DFT results

DFT-r2SCAN gives Rb2Dy4Cu4S9 (space group C2/m) a volume of 22 Å³/atom.
DFT-HSE06 gives SnSrBa (space group F4̄3m) a calculated least direct gap of 0.71 eV, a calculated band gap with spin-orbit coupling of 0.66 eV and a calculated least direct gap with spin-orbit coupling of 0.66 eV.